Calculated properties

Calculations on triclinic InAlSO$_2$ (P1) with DFT-PBEsol (remark: doubtful: the cell and its end members may not have kept one structure) yield an energy of mixing from InAlO3 and InAlS3 in the R32 structure of 49.83 meV/atom.
With DFT-r2SCAN, we obtain for the neutral V$_\text{Al}$ defect (4-fold site) in rhombohedral Ru-Cu-Al compound RuCuAl$_4$ (R$\bar{3}$m) (supercell size: 24 atoms) a mean outward shift of the defect site's first shell of neighbours of -0.051 Å and a largest shift of a host atom of 0.155 Å.
Calculations on the neutral V$_\text{O}$ defect (site 2 of 3) in monoclinic manganese oxide (Mn$_5$O$_8$) (C2/m) (supercell size: 26 atoms) with DFT-HSE06 yield a net spin moment of the cell of 0.000 μB and a largest spin moment on one atom of 3.923 μB.
With DFT-r2SCAN, we obtain for the neutral Ge$_\text{Si}$ defect (next to 1 C) in tetragonal Ge$_2$Si$_5$C (I$\bar{4}$) (32-atom supercell, referenced to the pure elements) a formation energy of 0.27 eV.